According to r²SCAN on r²SCAN+rVV10 geometries, a surface Al atom (bonded to 8 Al, and to Mo of the adsorbate; level with the adsorbate-free surface's top heavy atom; one of 2 alike) beside the adsorbed product of the step MoCl5 → MoCl4* + Cl* on bare Al(111) (coverage 0.91 per nm²) (remark: the product may have lower forms) has a Bader charge of Al (ground state) of 0.57 e, a Bader charge of Al (with the core hole, counting its charge) of -1.18 e and a range of the initial-state Al 2p3/2 shifts over the like atoms (highest less lowest) of 0.07 eV.
At the HSE06 on r²SCAN geometries level, an O atom (bonded to 1 In, 1 Ga and 1 Zn; 3.31 Å from the defect) at an O vacancy (charge 0; the missing O was bonded to 1 Ga and 3 Zn; nearest metals Ga at 1.6 Å, Zn at 1.6 Å, Zn at 1.9 Å, Zn at 2.5 Å and Zn at 3.3 Å) in a-InGaZnO (In:Ga:Zn = 1:3:6) (remark: such values missed their lab check; a learned potential made the glass) shows a quadrupole coupling C_Q of ¹⁷O of 5.54 MHz.
According to rev-vdW-DF2 with HSE06 band edges, a Pd_i center in polar orthorhombic hafnium oxide (space group No. 29) (using elemental reference phases for the atomic chemical potentials) (remark: a lower state may be missing; not checked against measurements) has a formation energy with Fermi level in mid gap of 5.45 eV and a most stable charge with Fermi level in mid gap of 0.00 e.
At the r²SCAN-D4//ωB97X-D3(BJ) level, the reactant complex of the gas-phase abstraction Rh(cod)Cp + CH3 → Rh(cyclo[CH2CH2CHCHCH2CHCHCH])Cp + CH4 (doublet; cod: 1,5-cyclooctadiene) (remark: not checked against measurements) shows an enthalpy at 298 K relative to the separated reactants of -5.3 kJ/mol.
At the optB88-vdW//rev-vdW-DF2 level, PF2 adsorbed on the Si-terminated (112) surface of tetragonal MoSi2 (remark: the same calculation in rev-vdW-DF2 missed its lab check) shows a formation energy (against HF(g), PH3(g) and H2(g)) of -1.44 eV.
According to LDA + Kubo-Greenwood on PBEsol geometries, antisite mixing between the sublattices of Al2Ti (space group No. 65) (direction-averaged, atomic motion neglected, long-range order -0.01, ordered limit 1, random limit 0) (remark: not checked against measurements; run without spin, though such a defect may be magnetic) has a residual resistivity of 145 μΩ cm.
At the harmonic transition-state theory on rev-vdW-DF2 level, the dissociation of adsorbed SiH(CH3)3 into adsorbed Si(CH3)3 and H on W(110) (remark: this method missed its lab check on barriers; it probably has a faster way to split; no saddle was found on the path; a reactant or product has no intact minimum) shows a log10 of the backward rate constant in s⁻¹ (300 °C, per site at unit coverages) of 5.5.
At the scalar-relativistic r²SCAN level, a pair of neutral Ru and Xe atoms in vacuum (lowest state found, head-on (180° c.m. scattering), c.m. energies) (remark: not checked against measurements) shows a distance of closest approach (at 1000 eV) of 0.717 Å and a distance of closest approach (at 3000 eV) of 0.517 Å.
At the DD-PBE0 + transition-state theory with r²SCAN prefactors level, O vacancy in amorphous In–Ga–Zn–O with a cation ratio In:Ga:Zn of 1:3:2 (mean of the values at the individual sites) (remark: a learned potential made the glass; not checked against measurements; in r2SCAN it would probably ionise first at most sites; a larger cell would probably lower r2SCAN's barrier at some sites) shows a log10 of the lowest-barrier hop's rate per second (charge 0, the vacancy moves, at 100 °C) of -5.2, a log10 of the lowest-barrier hop's rate per second (charge 0, the vacancy moves, at 250 °C) of 0.2 and a log10 of the lowest-barrier hop's rate per second (charge 0, the vacancy moves, at 400 °C) of 3.2.
At the PBEsol on HSE06 geometries level, the V_B-V_N associate in c-boron nitride (charge +1, spin 1/2, about Cs symmetry, nucleus: N with 4 B at 1.56 to 1.59 Å, 2.45 Å from the atom with the most spin) shows an isotropic ¹⁴N hyperfine coupling a of 5.56 MHz, an axial ¹⁴N hyperfine coupling b (A∥ = a + 2b) of 2.10 MHz, a quadrupole coupling eQVzz/h of ¹⁴N of 0.09 MHz and a net spin on the atom (in its Voronoi cell) of 0.034 electrons.
At the r²SCAN-D4//ωB97X-D3(BJ) level, the EI fragmentation Nb(NH2)3 + e⁻ → [NH2]⁺ + Nb(NH2)2 + 2e⁻ (gas phase) (remark: not checked against measurements) shows a thermochemical threshold energy at 0 K of 14.84 eV.
At the rev-vdW-DF2 level, atomic I adsorbed on Al-terminated θ-CuAl2(001) precovered with 10.9 Al per nm² (1.46 nm² cell) (remark: this method missed its lab check on clean surfaces) shows an adsorption energy (negative if bound) of -2.98 eV and a change in adsorption energy from the clean surface (positive if weaker) of -0.14 eV.
According to r²SCAN+rVV10, the reaction [C4H9S]* + InMe3 → Me* + [C4H9S]InMe2 (InMe3 = trimethylindium) at a full inhibitor layer of butanethiol (bound by BuSH → C4H9S* + ½ H2; 5.9 per nm²) on bare Mo(110) surface (lateral cell area: 1.54 nm²) (remark: not checked against measurements; other bonds change too) has a reaction energy (from the separated reactants to the adsorbed products) of 1.26 eV and a reaction energy (from the separated reactants to the separated products) of 2.20 eV.
At the optB88-vdW//rev-vdW-DF2 level, an adlayer of TaCp on Si-terminated TaSi2(10-12) (1.53 nm² cell) (remark: not checked against measurements) shows a mean formation energy per adsorbate (0.7 per nm², against Ta(s), CH4(g) and H2(g)) of 3.64 eV and a mean formation energy per adsorbate (1.3 per nm², against Ta(s), CH4(g) and H2(g)) of 3.66 eV.
According to ωB97M-V/SMD//B3LYP-D4, Si–Ge bond cleavage by aqueous OH⁻ in Si(OSiH3)(GeH3)2-GeH3 (a cluster model of SiGe beneath its native oxide) (explicit solvation by 3 further H2O, 1 mol dm⁻³ etchant, by an associative mechanism) (remark: this method missed its lab check) has an electronic energy of the reactant complex relative to the separated reactants of -28.9 kJ/mol, an electronic energy of the first transition state relative to the separated reactants (Si-O forms and H transfer) of -27.7 kJ/mol, an electronic energy of the first intermediate relative to the separated reactants (adduct) of -75.0 kJ/mol, an electronic energy of the second transition state relative to the separated reactants (Si-Ge breaks) of -70.6 kJ/mol, an electronic energy of the second intermediate relative to the separated reactants (with the bond broken and a new group on the center) of -83.4 kJ/mol and an electronic energy of the third transition state relative to the separated reactants (H transfer) of -60.7 kJ/mol.
At the transition-state theory with Eckart tunneling on CCSD(T)//ωB97X-D3(BJ) level, the metathesis reaction SiH3N(CH3)2 + Al(CH3)2Cl → SiH2ClN(CH3)2 + AlH(CH3)2 in the gas phase (remark: not checked against measurements) shows a log10 of the rate constant in cm³ molecule⁻¹ s⁻¹ (100 °C, high-pressure limit) of -22.9, a log10 of the rate constant in cm³ molecule⁻¹ s⁻¹ (200 °C, high-pressure limit) of -21.4, a log10 of the rate constant in cm³ molecule⁻¹ s⁻¹ (300 °C, high-pressure limit) of -20.4 and a log10 of the rate constant in cm³ molecule⁻¹ s⁻¹ (400 °C, high-pressure limit) of -19.7.